Computed values

HSE06 hybrid DFT gives A15 triniobium aluminide (-1% [001] uniaxial strain) a volume of 17.2 Å³ per atom.